First-principles data

Within DD-r²SCAN, Au on Zr's site in monoclinic ZrO2 [P21/c] (net spin 1 μB at charge -2 and 0 μB at charge -3, in a metastable form at charge -2) (remark: it has rearranged away from the named sites; such values missed their lab check) is found to have a vertical emission energy if radiative (electron capture at charge -2) of 0.93 eV and a vertical photoionization energy (electron release from charge -3) of 4.37 eV.

An Al–vacancy defect pair (Al(Si)–v(C)) in 4H-SiC (on the hexagonal site of C and the quasi-cubic site of Si, net spin 0 μB at charge +1 and 1 μB at charge 0, in a metastable form at charge +1) was studied in HSE06 (remark: such energies were too low in their lab check), where its vertical emission energy if radiative (electron capture at charge +1) equals 0.77 eV, its vertical photoionization energy (electron release from charge 0) equals 1.67 eV, its vertical emission energy if radiative (hole capture at charge 0) equals 1.47 eV and its vertical photoionization energy (hole release from charge +1) equals 2.37 eV.

A Br atom occupying an O lattice site (Br(O)) in bixbyite In2O3 [Ia-3] (net spin 1 μB at charge +2 and 0 μB at charge +1) was studied in HISS (remark: such values missed their lab check), where its vertical emission energy if radiative (electron capture at charge +2) equals 1.31 eV.

C on Si's site next to interstitial Fe in diamond cubic Si [Fd-3m] (net spin 3 μB at charge +1 and 2 μB at charge 0, in a metastable form at charge +1) was studied in HISS (remark: the pair isn't bound at some charges; such values missed their lab check), where its vertical emission energy if radiative (electron capture at charge +1) equals 0.17 eV, its vertical photoionization energy (electron release from charge 0) equals 0.44 eV, its vertical emission energy if radiative (hole capture at charge 0) equals 0.99 eV and its vertical photoionization energy (hole release from charge +1) equals 1.25 eV.

Within DD-r²SCAN, an O–O defect pair (O(i)–O(i)) in InGaZnO4 [P2/m] (with its cations ordered, net spin 1 μB at charge +1 and 0 μB at charge 0) (remark: one charge is never the lowest (negative U); the pair isn't bound at some charges; such values missed their lab check) is found to have a vertical emission energy if radiative (electron capture at charge +1) of 0.93 eV, a vertical photoionization energy (electron release from charge 0) of 4.07 eV and a vertical photoionization energy (hole release from charge +1) of 3.15 eV.

Within DD-r²SCAN, Ta on Al's site in wurtzite AlN [P63mc] (net spin 0 μB at charge +2 and 1 μB at charge +1) (remark: such values missed their lab check) is found to have a vertical emission energy if radiative (electron capture at charge +2) of 2.00 eV, a vertical photoionization energy (electron release from charge +1) of 3.75 eV, a vertical emission energy if radiative (hole capture at charge +1) of 2.90 eV and a vertical photoionization energy (hole release from charge +2) of 4.65 eV.

An Au atom occupying a Ga lattice site (Au(Ga)) in zinc-blende GaAs [F-43m] (net spin 2 μB at charge 0 and 1 μB at charge -1) was studied in HSE06 (remark: the spin is unsure; such energies were too low in their lab check), where its vertical emission energy if radiative (electron capture at charge 0) equals 0.83 eV, its vertical photoionization energy (electron release from charge -1) equals 1.05 eV, its vertical emission energy if radiative (hole capture at charge -1) equals 0.30 eV and its vertical photoionization energy (hole release from charge 0) equals 0.52 eV.

A N–N defect pair (N(O)–N(O)) in monoclinic HfO2 [P2_1/c] (on the O site with 4 Hf neighbours at a mean 2.20 Å and the O site with 4 Hf neighbours at a mean 2.20 Å, net spin 1 μB at charge -1 and 0 μB at charge -2, in a metastable form at charge -2) was studied in DD-r²SCAN (remark: one charge is never the lowest (negative U); the pair isn't bound at some charges; the host also self-traps holes; such values missed their lab check), where its vertical emission energy if radiative (hole capture at charge -2) equals 1.42 eV and its vertical photoionization energy (hole release from charge -1) equals 3.67 eV.